Calculated properties

FePS (P21/c) by r2SCAN → maximum-to-minimum directional phonon thermal conductivity ratio at 300 K from the r²SCAN functional 1.1, lattice thermal conductivity along the least conductive direction at 300 K (r2SCAN) 61.92 W/mK, mean fractional phonon linewidth ⟨Γ/ω⟩ at T = 300 K from r²SCAN 0.1 %, max. principal κ$_L$ (300 K, BTE, r2SCAN) 66.30 W/mK, κ-weighted median phonon MFP (r2SCAN, BTE, 300 K) 76.8 nm, direction-averaged phonon thermal conductivity of the isotopically pure crystal at 300 K from the Boltzmann transport equation with r2SCAN 67.63 W/mK